Within PBEsol, the (10-10) surface of MgZnSSe [P63mc] (3.5 Å film) is found to have a calculated smallest valence-to-conduction band gap at the same k-point of 2.761 eV.

The (10-11) surface of MgBe2P2 [P-3m1] (14.0 Å film) was studied in GW (G0W0 from PBEsol), where its calculated smallest valence-to-conduction band gap at the same k-point equals 2.507 eV.

A nanosheet of Sn2ZrF8 [C2/m, monoclinic] (thickness of 2 layers) was studied in HSE06, where its calculated smallest valence-to-conduction band gap at the same k-point equals 5.498 eV.

Within HSE06+D3, a sheet of TiS2 [P63mc] (5 layers) is found to have a calculated smallest valence-to-conduction band gap at the same k-point of 0.918 eV.

Within HSEsol, the (110) surface of Pb2Sn4S3Se3 [P2/m] (7.2 Å film) is found to have a calculated smallest valence-to-conduction band gap at the same k-point of 0.964 eV.

BaAu2P4 [Fddd, orthorhombic] was studied in LDA, where its calculated smallest valence-to-conduction band gap at the same k-point equals 0.493 eV.

K2SCl4Br2(101) surface [I4/m, tetragonal] (22.7 Å thick film) was studied in HSEsol, where its calculated smallest valence-to-conduction band gap at the same k-point equals 2.620 eV.

The (100) surface of LuBiO4 [P21/c] (7.6 Å film) was studied in HSE06, where its calculated smallest valence-to-conduction band gap at the same k-point equals 1.958 eV.

Cs2RuO2Cl4(100) surface [I4/mmm, tetragonal] (10.9 Å thick film) was studied in HSE06, where its calculated smallest valence-to-conduction band gap at the same k-point equals 2.844 eV.

The (100) facet of Sr3V2O8 (strontium orthovanadate) [C2, monoclinic] (4.4 Å thick film) was studied in BLYP, where its calculated smallest valence-to-conduction band gap at the same k-point equals 3.671 eV. Experimentally, bulk Sr3V2O8 (rhombohedral, R-3m) has an optical gap of 3.85 eV (fundamental absorption boundary, optical absorption).

Within TASK, GaAl4N5(100) surface [I-4, tetragonal] (7.0 Å thick film) is found to have a calculated smallest valence-to-conduction band gap at the same k-point of 1.654 eV.

Cs2NaScH6(110) surface [Fm-3m, cubic] (12.5 Å thick film) was studied in HSE06, where its calculated smallest valence-to-conduction band gap at the same k-point equals 4.031 eV.

A sheet of Sn3S4Se2 [R3] (2 layers) was studied in GW (G0W0 from r2SCAN), where its calculated smallest valence-to-conduction band gap at the same k-point equals 2.738 eV.

Sr2ZnPAs(110) surface [Cmc21, orthorhombic] (16.3 Å thick film) was studied in HISS, where its calculated smallest valence-to-conduction band gap at the same k-point equals 1.470 eV.

Within HSE06+D3(BJ), CaThI6 [C2/m, monoclinic] is found to have a calculated smallest valence-to-conduction band gap at the same k-point of 3.609 eV and a hole effective mass mh* harmonically averaged over directions of 1.213 m0.

Within HSE06, the (10-11) facet of geikielite (magnesium metatitanate) [R-3, rhombohedral] (8.3 Å thick film) is found to have a calculated smallest valence-to-conduction band gap at the same k-point of 5.196 eV. Experimentally, bulk MgTiO3 (R-3) has a band gap of 3.7 eV (298 K).

Within HSE06, CuSbSe(100) surface [Pmn21, orthorhombic] (3.8 Å thick film) is found to have a calculated smallest valence-to-conduction band gap at the same k-point of 1.102 eV.

GaAlNP(110) surface [Pmc21, orthorhombic] (9.1 Å thick film) was studied in HSE06, where its calculated smallest valence-to-conduction band gap at the same k-point equals 2.374 eV.

Cs4BeP2 [R-3m, rhombohedral] was studied in r2SCAN, where its calculated smallest valence-to-conduction band gap at the same k-point equals 1.681 eV.

KBiTe2 [R-3m, rhombohedral] was studied in HSE06, where its calculated smallest valence-to-conduction band gap at the same k-point equals 1.849 eV.

A sheet of ZrSe2Cl2 [C2/m] (1 layer) was studied in HSE06+D3, where its calculated smallest valence-to-conduction band gap at the same k-point equals 2.441 eV.

The (100) surface of Ba2SbSnP [P21/m] (14.7 Å film) was studied in GW (G0W0 from r2SCAN), where its calculated smallest valence-to-conduction band gap at the same k-point equals 1.235 eV.

A nanosheet of CdI2-type calcium iodide (thickness of 2 layers) was studied in GW (G0W0 from PBEsol), where its calculated smallest valence-to-conduction band gap at the same k-point equals 6.827 eV.

Within LDA, LiCaBi [Pnma, orthorhombic] is found to have a calculated smallest valence-to-conduction band gap at the same k-point of 0.487 eV.

A nanosheet of SbS2 [C2/m, monoclinic] (thickness of 4 layers) was studied in HSE06+D3, where its calculated smallest valence-to-conduction band gap at the same k-point equals 1.725 eV.

BaSrO2(11-20) surface [P-6m2, hexagonal] (7.3 Å thick film) was studied in HSE06, where its calculated smallest valence-to-conduction band gap at the same k-point equals 1.748 eV.

Cs2AgAuCl2Br4(100) surface [I4/mmm, tetragonal] (11.3 Å thick film) was studied in HSE06, where its calculated smallest valence-to-conduction band gap at the same k-point equals 1.950 eV.

Na3Ba3PBi2(10-10) surface [P-62m, hexagonal] (7.2 Å thick film) was studied in HISS, where its calculated smallest valence-to-conduction band gap at the same k-point equals 0.564 eV.

Within HSE06, the (100) surface of GaB4As5 [Imm2] (6.9 Å film) is found to have a calculated smallest valence-to-conduction band gap at the same k-point of 1.170 eV.

Within HSEsol, the (11-20) facet of CuAlSe2 (copper aluminium diselenide) [R3m, rhombohedral] (11.9 Å thick film) is found to have a calculated smallest valence-to-conduction band gap at the same k-point of 1.616 eV. Measurements on bulk CuAlSe2 (I-42d) find a band gap of 2.6 eV.

Within LDA, Ca2Ge3O8(110) surface [C2/m, monoclinic] (10.3 Å thick film) is found to have a calculated smallest valence-to-conduction band gap at the same k-point of 3.123 eV.

Within r2SCAN, the (100) surface of Cu2O [Cmcm] (7.4 Å film) is found to have a calculated smallest valence-to-conduction band gap at the same k-point of 1.196 eV. Experiment gives bulk Cu2O (Pn-3m) a band gap of 2.2 eV (direct).